Q: What does HSE06 hybrid DFT give for a lithium–hydrogen defect pair (Li_Ga–Hᵢ) in GaN (charge state +1, S = 1, approximately Cs symmetry)?
A: The spin population summed over all Ga atoms is -0.04 electrons, the spin population summed over all H atoms is 0.01 electrons, the spin population summed over all Li atoms is 0.07 electrons and the spin population summed over all N atoms is 1.96 electrons.

Q: What does r2SCAN meta-GGA give for a Ga atom (bonded to 4 O; 3.22 Å from the defect) at interstitial H (charge -1; as H on metal; nearest metals Zn at 1.6 Å, Zn at 2.0 Å, Zn at 3.2 Å, Ga at 3.2 Å and Zn at 3.5 Å) in amorphous gallium zinc oxide with an atomic Ga:Zn ratio of 1:1 (remark: not checked against measurements; a learned potential made the glass; usually not the lowest form at this charge; without the cell's charged background, about 0.2 eV higher per unit of positive charge; with the core hole its sign may differ)?
A: The initial-state Ga 1s core-level binding energy shift relative to the Ga average in the defect-free film is 0.11 eV and the Ga 1s BE shift (initial state only, same atom, defective minus pristine) is 0.08 eV.

Q: What does rev-vdW-DF2 on r²SCAN+rVV10 geometries give for the reaction Ge-Se + H2 → Ge-H + H-Se of one molecule with one Ge-Se bond in GeSe glass (one site chosen for a low TS energy: bond length 2.48 Å, Ge under attack bound to 2 Se and 2 Ge, departing Se bound to 2 Ge, ∠Ge–Se–Ge = 86°) (remark: the same calculation in r2SCAN+rVV10 missed its lab check on reaction energies; a learned potential made the glass; other bonds change too)?
A: The ΔE_rxn (vs. free molecule + empty glass, negative = favourable) is 0.52 eV.

Task: estimate the RPBE on rescaled rev-vdW-DF2 geometries result for outward diffusion of F at the Co/Si-terminated CoSi2(110) surface (1.2 F atoms/nm², from its most stable site 2.15 to 4.3 Å deep to that up to 2.15 Å deep) (remark: not checked against measurements; not the effective barrier, as the route passes a lower minimum that would trap the atom).
Answer: energy of the saddle point relative to the starting site, without zero-point energy 0.65 eV